- monoclinic MgBa2B2S6 (space group C2/m), neutral B vacancy, 33-atom host supercell: DFT-PBEsol (remark: doubtful) net spin moment of the cell 0.411 μB, largest spin moment on one atom 0.046 μB
- rhombohedral BiAg2NaBr6 (space group R3), Pt substitutional on Na, substitution level 1/4: DFT (LDA) (remark: doubtful) net spin moment of the cell 0.247 μB, largest spin moment on one atom 0.148 μB
- CsAuF4 (space group C2/m), Mg substituting for Au (site 2 of 2), 1 in 4: DFT-PBEsol (remark: doubtful: it relaxed to a cell whose proportions differ from the given one's by over 8%) net spin moment of the cell 0.992 μB, largest spin moment on one atom 0.141 μB
- Hf3Zr2S6Se4 (space group P3m1), Sc substituting for Zr (next to 6 S), 1 in 6: SCAN+rVV10 (remark: doubtful) net spin moment of the cell 0.172 μB, largest spin moment on one atom 0.015 μB